Q: What does r2SCAN+SOC give for a neutral In antisite on the Pd site in HfPd₄In₃ (space group I4/mmm) (32-atom simulation cell, with respect to the elemental phases) (remark: doubtful: it includes the strain energy of another functional's geometry)?
A: The formation energy is 2.3 eV.

Task: estimate the r²SCAN result for Ti2Co3NiSi2Ge2 (space group C2).
Answer: mean Si–neighbor distance (5 nearest neighbors) 2.226 Å and mean Ge–neighbor distance (5 nearest neighbors) 2.295 Å

Task: estimate the HSE06 result for the (100) surface of Ga2BAs2Sb (space group Imm2) (7.8 Å film).
Answer: CBM depth below vacuum 4.2 eV

Q: What does r²SCAN give for a two-dimensional (2D) nanosheet of silver chromium thiophosphate (space group P2/c) (2-layer stack) (remark: not the ground state)?
A: The effective mass of electrons is 1.15 m_0.

Q: What does r2SCAN+rVV10 give for neutral N at an interstitial site in LaFe₃Ge₂ (space group P6₃/mmc) (36-atom simulation cell, with respect to the elemental phases)?
A: The formation energy is -0.5 eV.

Q: What does LDA give for Cs₂KInF₄ (space group Cm)?
A: The atomic volume is 22 Å3/atom.

Task: estimate the HSE06 result for Pd replacing Ir (next to 6 Ir and 6 Ta) in Ta₄Ir₅ (space group I4/mmm) (1/15 substitution).
Answer: substitution energy E_sub 1.0 eV

Q: What does PBEsol give for a neutral Ir-on-Te antisite (site 2 of 2) in La8Ir3Te4Se (space group R-3m) (32-atom cell, from the pure elements)?
A: The formation energy is 3.6 eV.